First-principles data

According to PET-MAD-S 1.6 (machine-learned potential), Nb5Ge3 (I4/mcm) (at 5 GPa) has a mean atomic volume of 16 Å3/atom. According to r2SCAN+SOC, Nb6MnMg (Pm-3) (-1.6% uniaxial strain along [111]) has a strain-induced change in total energy of 0.999 meV atom⁻¹ and a uniaxial stress σ (positive in tension) of -1.138 GPa. At the DFT (LDA) level, Au4Sn2BiSb (Cccm) shows a DOS within ~0.4 eV of E_F of 0.456 states/eV per atom. According to PET-OMat-S (machine-learned potential), Ca4Ir2RuPtN4 (Fmmm) has a shear modulus (VRH average) of 53.40 GPa, a VRH Young's modulus of 136.5 GPa, a ν_H of 0.278, a polycrystalline longitudinal elastic wave velocity v_l of 4.841 km s⁻¹, a transverse wave speed c_T in a polycrystalline solid of 2.685 km s⁻¹ and an elastic Debye temperature θ_D of 348.0 K. According to PET-OMat-S (machine-learned potential), Al₁₂V (Im3̄) has a shear modulus (VRH average) of 42.54 GPa, a VRH Young's modulus of 108.3 GPa, a C11 of 132.4 GPa, a C12 of 52.99 GPa, a C44 of 44.55 GPa and a ν_H of 0.273. According to DFT-PBEsol, MnPt3Ni12 (P4/mmm) has a transverse wave speed c_T in a polycrystalline solid of 2.883 km s⁻¹ and an elastic Debye temperature θ_D of 425.4 K. According to PBEsol+D3, famatinite Cu3SbS4 (I-42m) (+1% uniaxial strain along [001]) has a computed E_g of 0.0 eV. Experimentally, unstrained Cu3SbS4 (famatinite, I-42m) has a band gap of 0.74 eV (298 K). At the DFT-r2SCAN level, InHg₂CuS₄ (Pmn2₁) shows a formation energy per atom of -0.4 eV/atom. According to PET-OMAD-S (machine-learned potential), LuYC₃N₆ (Cm) has a formation energy per atom of -0.7 eV/atom. At the DFT (LDA) level, ordered Si₀.₅Ge₀.₅ (P6̄m2) (under biaxial strain of -1.5% in the (101̄0) plane) shows a computed E_g of 0.2 eV. Experiment gives Si0.5Ge0.5 (alloy, amorphous) an optical gap of 1.43 eV (film, hydrogenated a-Si,Ge:H, about 50 at.% Ge, magnetron sputtered, Tauc plot). According to MACE-MPA-0 (machine-learned potential), Zn₅Ag (Cmmm) (-2.25% [010] uniaxial strain) has a strain-induced change in total energy of 1.379 meV atom⁻¹ and a uniaxial stress σ (positive in tension) of -1.234 GPa. According to PET-MAD-S 1.6 (machine-learned potential), LaKI₄ (P4/mmm) has a shear modulus (VRH average) of 8.47 GPa, a VRH Young's modulus of 22.16 GPa, a C11 of 36.68 GPa, a C12 of 25.01 GPa, a C13 of 6.64 GPa and a C33 of 29.75 GPa.